Computed values

We ran LAK on r2SCAN geometries on an O atom (bonded to 2 In, 1 Ga and 1 Zn; 3.13 Å from the defect) at an O vacancy (charge +2; the missing O was bonded to 2 In and 1 Zn; nearest metals In at 2.2 Å, In at 2.5 Å, Zn at 2.7 Å, Ga at 3.4 Å and Ga at 3.5 Å) in amorphous indium gallium zinc oxide with an atomic ratio of In:Ga:Zn = 1:3:2 (remark: such values missed their lab check; a learned potential made the glass; includes a lasting rearrangement of the glass) and found that its nuclear quadrupole coupling constant C_Q of ¹⁷O is -3.29 MHz.
We ran HSE06 on r2SCAN geometries on an O atom (bonded to 2 Ga and 1 Zn; 3.08 Å from the defect) at interstitial H (charge -1; as a hydroxyl; nearest metals Zn at 2.3 Å, Ga at 2.3 Å, In at 2.6 Å, In at 2.8 Å and In at 2.8 Å) in low-density a-InGaZnO₄ model with ρ = 4.75 g·cm⁻³ (remark: such values missed their lab check; a learned potential made the glass; it may ionize in a larger cell; metals trap two of the electrons, and in HSE06 such forms are almost never as stable as charge +1; includes a lasting rearrangement of the glass) and found that its nuclear quadrupole coupling constant C_Q of ¹⁷O is 6.32 MHz.
We ran HSE06 on r2SCAN geometries on an O atom (bonded to 1 Ga and 2 Zn; 3.31 Å from the defect) at an O vacancy holding one H (charge -1; as H on metal; the missing O was bonded to 1 Ga and 3 Zn; nearest metals Zn at 1.4 Å, Zn at 1.4 Å, Zn at 1.6 Å, Zn at 3.4 Å and Zn at 3.4 Å) in amorphous In-Ga-Zn oxide (In:Ga:Zn = 1:3:6) (remark: such values missed their lab check; a learned potential made the glass; metals trap two of the electrons, and in HSE06 such forms are almost never as stable as charge +1) and found that its nuclear quadrupole coupling constant C_Q of ¹⁷O is 5.52 MHz.
When an O atom (bonded to 4 In at 2.10 to 2.41 Å) in amorphous indium gallium zinc oxide with an atomic ratio of In:Ga:Zn = 10:1:1 (defect-free quenched configuration #1) is calculated with DFT (r2SCAN) (remark: such values missed their lab check; a learned potential made the glass), the nuclear quadrupole coupling constant C_Q of ¹⁷O is 2.57 MHz and the electric-field-gradient (EFG) asymmetry η is 0.45.